{"formula": "Si4C", "sg": "Imm2", "case": "Bi substituting for Si (site 2 of 5), 1 in 40", "xc": "DFT-r2SCAN", "lattice constant a [Å]": 3.544, "lattice constant b [Å]": 17.77, "lattice constant c [Å]": 5.056, "mean distance from the doped site to its 2 nearest neighbours [Å]": 2.275, "change in volume per atom [%]": 2.112}
{"formula": "Pd3Pt12Ru", "sg": "#123", "xc": "WC", "density of states within about 0.4 eV of the Fermi level [states/eV per atom]": 1.516}
{"formula": "Pt3S3Se7V2", "sg": "#8", "xc": "HSE06+D3(BJ)", "largest spin moment on one atom [μB]": 1.261}
{"formula": "InNaSb", "sg": "#1", "case": "neutral interstitial sodium (Na_i), 36-atom cell, from the pure elements", "xc": "r2SCAN+rVV10+SOC", "remark": "doubtful: it includes the strain energy of another functional's geometry", "defect formation energy [eV]": -0.51}
{"formula": "Co6S8Sr", "sg": "#148", "case": "neutral missing cobalt atom (v_Co), 30-atom cell, from the pure elements", "xc": "DFT-r2SCAN", "defect formation energy [eV]": 1.10}
{"formula": "Br6CsSbSr", "sg": "#149", "xc": "DFT-HSE06", "calculated smallest direct gap [eV]": 3.941}
{"formula": "Zn4STe3", "sg": "I-42m", "case": "P substituting for S, 1 in 4", "xc": "DFT-r2SCAN", "lattice constant a [Å]": 5.904, "lattice constant c [Å]": 11.92, "mean distance from the doped site to its 4 nearest neighbours [Å]": 2.311, "change in volume per atom [%]": -0.317}
{"formula": "Sr3Ca4Zn", "sg": "P4/mmm", "case": "(110) surface, 8.2 Å film", "xc": "DFT-HSE06", "remark": "doubtful: it includes the strain energy of another functional's geometry", "surface energy [J/m2]": 0.40}
{"formula": "Co2RhSc4Zn", "sg": "#166", "case": "substitutional platinum on the rhodium site (Pt_Rh), 1 in 4", "xc": "DFT-r2SCAN", "lattice constant a [Å]": 4.546, "lattice constant c [Å]": 22.41, "mean distance from the doped site to its 8 nearest neighbours [Å]": 2.789, "change in volume per atom [%]": 0.411}
{"formula": "Ge4Rh", "sg": "#152", "case": "(10-10)-oriented surface, 3.6 Å film", "xc": "HISS", "remark": "doubtful: it includes the strain energy of another functional's geometry", "surface energy [J/m2]": 1.06}
{"formula": "Au5Sb2Sn2", "sg": "#12", "case": "(010)-oriented surface, 6.7 Å film", "xc": "DFT-r2SCAN", "remark": "doubtful: the cells may differ in a second way, such as a distortion that only some of them made, so their differences needn't come from the stated change", "work function [eV]": 4.52}
{"formula": "La2Pd2Pt", "sg": "#71", "case": "(001)-oriented surface, 8.0 Å film", "xc": "DFT-HSE06", "work function [eV]": 2.21}
{"formula": "CoPd7", "sg": "#225", "case": "neutral missing palladium atom (v_Pd) (next to 12 Pd), 32-atom cell, Pd-rich", "xc": "DFT-HSE06", "remark": "doubtful: it includes the strain energy of another functional's geometry", "defect formation energy [eV]": 1.85}
{"formula": "Co2PdSi2", "sg": "#127", "case": "(100)-oriented surface, 13.2 Å film", "xc": "DFT-HSE06", "remark": "doubtful: it includes the strain energy of another functional's geometry", "surface energy [J/m2]": 2.36}
{"formula": "Cd6SeTe5", "sg": "#156", "case": "neutral missing cadmium atom (v_Cd) (site 4 of 6), 36-atom cell", "xc": "DSH", "calculated widest gap near the Fermi level [eV]": 0.679, "calculated gap between filled and empty levels [eV]": 0.000}
{"formula": "GaMn3N", "sg": "#166", "case": "substitutional oxygen on the nitrogen site (O_N), 1 in 7", "xc": "DFT-PBEsol", "net spin moment of the cell [μB]": 19.17, "largest spin moment on one atom [μB]": 0.891}